{"formula": "SrCuCoF7", "sg": "C2/c, #15", "case": "element: Cu", "xc": "r²SCAN+U+V", "mean U by linear response in r2SCAN [eV]": 7.63, "mean V to the ligands by linear response in r2SCAN [eV]": 1.29}